Simulation summary

Within optB86b-vdW, trigonal Ca3FeNb2O9 (P-3m1) is found to have a computed E_gap of 0.00 eV.
tetragonal MgSc2Fe (P4/mmm) was studied in TM, where its computed E_gap equals 0.00 eV.
orthorhombic Fe5Zn (Cmmm) was studied in HISS (remark: doubtful: it relaxed to a cell whose proportions differ from the given one's by over 8%), where its computed E_gap equals 0.00 eV.
Within HSE, trigonal TaTiPtAl3 (P-3m1) (ordered P-3m1 structure with 62% unlike-atom pairs) is found to have a computed E_gap of 0.00 eV.
Within GGA-PBEsol, monoclinic Mg4NiO5 (C2/m) (120° spin spiral) is found to have a computed E_gap of 1.42 eV.
Within HSE, cubic silver tetracyanoborate (P-43m) is found to have a computed E_gap of 6.07 eV.
tetragonal LaNiO2 (P4/mmm) was studied in HISS, where its computed E_gap equals 0.00 eV.
Cd2Zn3Te2O3 (P1) was studied in DD-r2SCANH, where its computed E_gap equals 1.10 eV.
Within HISS+SOC, triclinic C10H8Br2I2N2Pd (P-1) is found to have a computed E_gap of 3.17 eV.
Within r²SCAN, tetragonal ZrCu8 (I4/mmm) (using the ZrPt8 cell parameters) is found to have a computed E_gap of 0.00 eV.
TiSn3SSe7 (P3m1) (-0.75% biaxial strain in the (0001) plane) was studied in HSE06+D3, where its computed E_gap equals 0.68 eV.
monoclinic Cd5SSeTe3 (Cm) (+4.5% (001) biaxial strain) was studied in GLLB-SC, where its computed E_gap equals 1.07 eV.
Within HSE, hexagonal Cd6Se5S (P-62m) is found to have a computed E_gap of 0.85 eV.
Within HSE, Ca2Ir4ZnGe3 (P-4m2) is found to have a computed E_gap of 0.00 eV.
Within GGA-PBEsol, orthorhombic Ti2Pt3Ni3 (Pmmm) (-0.5% [010] uniaxial strain) is found to have a computed E_gap of 0.00 eV.
hexagonal Sn2N2Se (P63/mmc) was studied in HSE03, where its computed E_gap equals 0.00 eV.
TiNi6Ge6 (P6/mmm) was studied in GGA-PBEsol, where its computed E_gap equals 0.00 eV.
Within HSE, triclinic Li2HPSe4 (P1) is found to have a computed E_gap of 2.77 eV.
Within rSCAN, tetragonal sodium zinc antimonide (P4/nmm) (-1.5% (001) biaxial strain) is found to have a computed E_gap of 0.00 eV.
orthorhombic Ir3Pd (Pmmn) was studied in MS-PBEl, where its computed E_gap equals 0.00 eV.
When unstrained GaN (zincblende, F-43m) is measured, the band gap is 3.23 eV (direct, modulated photoreflectance). Within CAM-B3LYP, zincblende gallium nitride (F-43m) (+0.8% [110] uniaxial strain) is found to have a computed E_gap of 6.02 eV.
trigonal RbMgCrCl6 (P312) (alternating spin-up and spin-down (0001) planes) was studied in B3LYP, where its computed E_gap equals 4.48 eV.
Na5InF8 (R-3m) (started as R-3m) was studied in sX-LDA, where its computed E_gap equals 6.74 eV.
cubic YSn3 (Pm-3m) (using the USn3 cell parameters) was studied in HSE, where its computed E_gap equals 0.00 eV.
orthorhombic Al3Sb2As (Cmcm) (-2.4% [001] uniaxial strain) was studied in HSE, where its computed E_gap equals 0.00 eV.
orthorhombic YAgAl (Imm2) was studied in HSE12s, where its computed E_gap equals 0.00 eV.
orthorhombic BNH5Cl (Cmc21) was studied in rev-vdW-DF2, where its computed E_gap equals 5.64 eV.
Within DFT-LDA, a sheet of AsTeCl is found to have a computed E_gap of 1.75 eV.
Within HSE, tetragonal TaNb2Mo13 (P4/mmm) is found to have a computed E_gap of 0.00 eV.
orthorhombic CuAgC4N6 (Amm2) was studied in DFT-LDA, where its computed E_gap equals 2.36 eV.
Within HSE, orthorhombic Sr2CaNP (Imma) is found to have a computed E_gap of 1.32 eV.
Within optB88-vdW, Rb2ZnS2 (Ibam) is found to have a computed E_gap of 2.48 eV.